DFT results

Ca4SnTe5 in I4/m (gap: HSE06, wavelength: 589, thickness: 500) was studied in an independent-particle absorption spectrum (r²SCAN, shifted to HSE06's gap), where its calculated absorption onset offset E_onset − Eg equals 0.08 eV, its n(589 nm) equals 2.45 and its birefringence Δn at 589 nm equals 1.040.
Within r2SCAN, SrGaSbO in P63mc is found to have a total magnetic moment per atom of 0.00 μB per atom.